Computed values

C22H26CuF6N6O2Si (P-1)
functional: r2SCAN+rVV10
ΔEf: -0.49 eV/atom

Na2Hg(CO3)2 (R-3)
functional: r2SCAN meta-GGA
calculated direct gap Eg,dir with spin-orbit coupling included: 2.80 eV

Ba9Ca3La4Fe8O30 (P1)
functional: r2SCAN+U
number of electrons in occupied 3d states per Fe atom: 5.8
VBM-referenced center of mass of the occupied Fe 3d partial DOS: -5.02 eV
number of electrons in occupied 2p states per O atom: 5.2
VBM-referenced center of mass of the occupied O 2p partial DOS: -2.06 eV

La4Ir2Sn3Ge2 (C2/m)
functional: r2SCAN meta-GGA
Fermi-level density of states g(EF) in the presence of SOC: 0.62 per eV per atom

Tl2Cu2SeS3 (C2)
functional: r2SCAN meta-GGA
zz component of the Tl electric-field-gradient tensor in its principal axis system: 3.34 ×10²¹ V/m²
thallium electric field gradient (EFG) asymmetry parameter: 0.89
zz component of the Cu electric-field-gradient tensor in its principal axis system: 1.62 ×10²¹ V/m²
copper electric field gradient (EFG) asymmetry parameter: 0.07
magnitude of e²qQ/h at the Cu site: 8.61 MHz
highest NQR transition frequency for Cu: 4.31 MHz

BaPr2NiO5 (Immm)
functional: r2SCAN+U
largest local spin moment inside an atomic sphere, neglecting 4f moments: 1.62 Bohr magnetons

V2Pd2C (R-3m)
functional: r2SCAN meta-GGA
C11: 318 GPa
C12: 145 GPa
C13: 136 GPa
C33: 359 GPa
C44: 67.9 GPa
C14: 18.4 GPa

Sr2SiS8O28 (P2_1/c)
functional: r2SCAN meta-GGA
C46: -0.5 GPa